Pm-3m TmTl(100)/R-3m SnSb2Te4(0001) interface, fit 2 / r²SCAN+rVV10 with HSE06 band edges (remark: this method failed a lab check: a barrier's change between two metals on one substrate; 4f levels left out) / n-type Schottky barrier 0.113 eV / p-type Schottky barrier 0.105 eV
Ru(0001) deposited on ZnGa2O4(001) (spinel type) / r²SCAN+rVV10 with HSE06 band edges / n-type Schottky barrier 1.07 eV
P63/mmc Mg(0001)/R-3m RbLuO2(0001) interface, fit 3 / r²SCAN+rVV10 with HSE06 band edges (remark: this method failed a lab check: a barrier's change between two metals on one substrate) / n-type Schottky barrier 4.42 eV / p-type Schottky barrier 0.745 eV
I4/mmm In(110)/Pnma CaSc2O4(001) interface / r²SCAN+rVV10 with HSE06 band edges (remark: this method failed a lab check: a barrier's change between two metals on one substrate) / n-type Schottky barrier 1.66 eV / p-type Schottky barrier 3.53 eV
monolayer WSSe (Se side down) on NbS2 / r²SCAN+rVV10 with HSE06 band edges (remark: this method failed a lab check: a barrier's change between two contacts, against spectra) / n-type Schottky barrier 1.99 eV / p-type Schottky barrier -0.0629 eV
W(110)/1L GeSe contact / r²SCAN+rVV10 with HSE06 band edges (remark: the sheet didn't stay whole; this method failed a lab check: a barrier's change between two contacts, against spectra) / n-type Schottky barrier 0.841 eV / p-type Schottky barrier 1.03 eV
AlSb(110) contacted by Hf / r²SCAN with HSE06 band edges (remark: this method failed a lab check: a barrier's change between two contacts on one III–V crystal; this method failed a lab check: a barrier's change between two nitrides or other such compounds on Si or Ge) / n-type Schottky barrier 0.660 eV / p-type Schottky barrier 0.911 eV
Fm-3m Cu(100)/P-421m BaTe3(001) interface / r²SCAN+rVV10 with HSE06 band edges (remark: this method failed a lab check: a barrier's change between two metals on one substrate) / n-type Schottky barrier 0.353 eV / p-type Schottky barrier 1.03 eV